Computed values

GGA-PBEsol run on rhombohedral InBP2 (No. 160), under uniaxial strain of -1.2% in the [1-100] direction finished: volume = 17.7 Å³/atom
rev-vdW-DF2 run on orthorhombic Sr3AsP (No. 59) finished: volume = 32.4 Å³/atom
HSE06 run on monoclinic ordered CaMgSi0.5Ge2.5 (No. 6) finished: calculated band gap = 0.00 eV
HISS run on TiWGe4 (F222) finished: calculated band gap = 0.00 eV
rigid-ion Morse (force field) run on MgZnO2 (R3m), -4.5% uniaxial strain along [11-20], other dimensions held finished: energy relative to the unstrained cell = 16.11 meV/atom, uniaxial stress, positive in tension = -9.934 GPa
GGA-PBEsol run on tetragonal ZnAgCuSiS4 (No. 82) finished: lowest optical phonon at the zone centre (negative if imaginary) = 61.38 cm⁻¹
LDA run on Sc4SnN2Se (P-6m2) finished: density of states within about 0.2 eV of the Fermi level = 0.349 states/eV per atom
r²SCAN run on cubic NiIrZrMg (No. 216) finished: density of states within about 0.2 eV of the Fermi level = 0.589 states/eV per atom, mean Fermi velocity = 4.984 10⁵ m/s
GGA-PBEsol run on orthorhombic ordered Ba0.5Ca0.5Pd2Zn2 (No. 65) finished: density = 7.397 g/cm³, mean distance to the nearest neighbour = 2.674 Å, lattice constant a = 5.928 Å, lattice constant b = 11.05 Å, lattice constant c = 5.924 Å, mean distance from Ca to its 16 nearest neighbours = 3.352 Å
r2SCAN+rVV10 run on orthorhombic CuIrHf (No. 63), (010)-plane biaxial strain: -2.25% finished: density of states within about 0.2 eV of the Fermi level = 0.504 states/eV per atom, energy relative to the unstrained cell = 15.34 meV/atom, mean in-plane stress, positive in tension = -7.114 GPa
HSE06 run on rhombohedral YSbO3 (No. 160) finished: calculated band gap = 4.76 eV
rVV10 run on monoclinic Sn2Se2S (No. 6) finished: formation energy = -0.41 eV/atom